Calculated properties

Q: What does one-shot HSE06 on r2SCAN+rVV10 orbitals and geometries give for a free-standing (010) film of 6 cation layers cut from polar orthorhombic (Pca21) ZrO2 (polar axis c, with 4 H2O taken up on each face per 27 Å² cell) (remark: not checked against measurements; some molecules are loosely bound and turn easily; sensitive to the arrangement of H)?
A: The change in ionisation energy from the bare film (from the bulk band edge, mean of both faces) is -0.64 eV.